We ran DFT (PBEsol) on monoclinic SrCaPt$_2$Ga (C2) and found that its DOS near E$_F$ (about ±0.4 eV) is 0.430 states/eV per atom, its largest normal-mode wavenumber at the simulation cell's Brillouin-zone center is 222.4 cm⁻¹ and its excess enthalpy over a mechanical mixture of Immm Ca$_2$Pt$_2$Ga and Immm Sr$_2$Pt$_2$Ga is 8.357 meV atom⁻¹. When hexagonal HfB$_2$ is calculated with OFR2, the DOS near E$_F$ (about ±0.4 eV) is 0.094 states/eV per atom. We ran rev-vdW-DF2 on AlB2-type ZrB$_2$ and found that its DOS near E$_F$ (about ±0.4 eV) is 0.104 states/eV per atom. When orthorhombic Ta$_2$ZnAl (Amm2) is calculated with DFT (PBEsol), the DOS near E$_F$ (about ±0.4 eV) is 0.469 states/eV per atom.